Simulation summary

NH-terminated TiN(111) (1 ML of NH on the sites of the next N layer), surface Ti atom (bonded to 3 N, and to F of the adsorbate; 0.7 Å above the adsorbate-free surface's top heavy atom) beside reacted NF3 (split into F2HN (with H from the slab, with no bond to the surface) and F (on Ti)), at a coverage of 1.08/nm²; RPBE ΔSCF on r2SCAN+rVV10 geometries (remark: its lab check passed, but had no case like this; an idealized termination; other products may be lower); XPS chemical shift of Ti 2p3/2 from the substrate component: 0.85 eV